Simulation summary

r²SCAN+rVV10 run on AlMe2Cl adsorbed on a free sheet of graphene, coverage 0.77 per nm², intact finished: shortest nonbonded distance from adsorbate Al to surface C = 3.16 Å